[PBE+D3(BJ)] In₃GaSe₃S in Pm, monoclinic, sheet, 1 layer (remark: doubtful): conduction band minimum below the vacuum level = 4.21 eV